Nb4 Ni6 Ta3 (space group R3̄m); DFT (r2SCAN); enthalpy of formation: -0.24 eV/atom
Al3 Ge9 Y8 (space group C2/m); DFT (r2SCAN); enthalpy of formation: -0.82 eV/atom
Al1 C2 S1 Ti4 (space group P6̄m2); DFT (r2SCAN); enthalpy of formation: -1.10 eV/atom
As1 Y1 Zr1 (space group I4/mmm); DFT (r2SCAN); enthalpy of formation: -1.13 eV/atom
Br1 O4 W1 Y1 (space group C2/m); DFT (r2SCAN); enthalpy of formation: -2.74 eV/atom
In1 Mg2 Pt9 (space group P4/mmm); DFT (r2SCAN); enthalpy of formation: -0.56 eV/atom
Cl2 Cs1 F1 (space group P4/mmm); r2SCAN+rVV10; enthalpy of formation: -1.62 eV/atom
YFe (space group Cmcm); DFT (r2SCAN); enthalpy of formation: 0.12 eV/atom